Simulation summary

At the r2SCAN+rVV10 level, the (10-1) surface of Bi3AsS6 (P21/m) (ending in S over Bi) shows a surface energy γ of 0.3 J m-2.

At the DFT-r2SCAN level, the (110) surface of Pd3Ag2S (P4132) (ending in half a plane of Pd2S2 over Pd) shows a surface energy γ of 1.0 J m-2.

According to DFT-r2SCAN, a (1 1 0)-oriented surface of C15 CaNi2 (outermost layer half a plane of Ni, subsurface CaNi) has a surface energy γ of 1.4 J m-2.

At the DFT-r2SCAN level, a (1 0 -1)-oriented surface of double perovskite Ca2InNbO6 (outermost layer O, subsurface O, O and Ca) shows a surface energy γ of 1.3 J m-2.

At the DFT-r2SCAN level, the (110) surface of Cu6MgO8 (Fm-3m) (ending in half a plane of O over half a plane of Cu, half a plane of O and Cu2MgO4) shows a surface energy γ of 1.0 J m-2.

According to r2SCAN+rVV10, a (1 1 0)-oriented surface of K2PtCl6-type Rb2ZrCl6 (outermost layer half a plane of Cl, subsurface Rb2ZrCl2) has a surface energy γ of 0.2 J m-2.

According to r2SCAN+rVV10, a (3 1 0)-oriented surface of Sc1 Se4 Te1 (C2/m) (outermost layer half a plane of Te, subsurface Se) has a surface energy γ of 0.2 J m-2.

At the DFT-r2SCAN level, the (10-1) surface of Mg2TaN3 (C2/m) (ending in Mg2TaN3 over Mg2TaN3) shows a surface energy γ of 1.3 J m-2.

According to DFT-r2SCAN, a (1 0 0)-oriented surface of Ca-Pt-In compound CaPtIn2 (Cmcm) (outermost layer CaPtIn2, subsurface CaPtIn2) has a surface energy γ of 1.1 J m-2.

At the DFT-r2SCAN level, a (1 0 0)-oriented surface of CsCl-type YAg (outermost layer half a plane of Ag, subsurface Y) shows a surface energy γ of 1.3 J m-2.

At the DFT-r2SCAN level, a (10-12)-oriented surface of silver zinc scandium fluoride (AgZnScF6) (P-31c) (outermost layer 2 F, subsurface 2 F and ZnSc) shows a surface energy γ of 0.5 J m-2.

According to r2SCAN+rVV10, a (1 0 0)-oriented surface of C1 Cs1 N1 Se1 (Pnma) (outermost layer Se, subsurface C (out of CsC), N, Cs (out of CsC) and Se) has a surface energy γ of 0.3 J m-2.